We ran LAK on trigonal Ag2CuSn in P3m1, no. 156 and found that its DOS near EF (about ±0.2 eV) is 0.341 states/eV per atom.
We ran PBEsol on Cs2UBr6 in Fm-3m (remark: doubtful) and found that its DOS near EF (about ±0.2 eV) is 1.123 states/eV per atom and its spin polarization ratio near the Fermi energy is 100 %.
When orthorhombic Zn2GaMg in Pmma, no. 51 (+1% axial strain in the [001] direction) is calculated with r2SCAN, the DOS near EF (about ±0.2 eV) is 0.297 states/eV per atom, the strain energy is 0.443 meV per atom and the uniaxial stress (+ tensile, − compressive) is 1.135 GPa.
When rhombohedral AlAgF6 in R-3, no. 148 (-3% axial strain in the [0001] direction) is calculated with AM05 (remark: doubtful: the average over energy may be far from the value at the Fermi level itself, and can even change the other way), the DOS near EF (about ±0.2 eV) is 1.335 states/eV per atom.
We ran HSE06 on monoclinic BaAgCl6 in C2/m, no. 12 and found that its DOS near EF (about ±0.2 eV) is 0.204 states/eV per atom.
We ran WC on MnFe3 in P-6m2 and found that its DOS near EF (about ±0.2 eV) is 1.190 states/eV per atom and its average electron speed at the Fermi level is 3.213 10⁵ m/s.
We ran r2SCAN on tetragonal Hf2MoGa2 in P4/mbm, no. 127 and found that its DOS near EF (about ±0.2 eV) is 0.511 states/eV per atom.
When HfMoW2Si4 in Pmmm is calculated with PBEsol, the DOS near EF (about ±0.2 eV) is 0.545 states/eV per atom.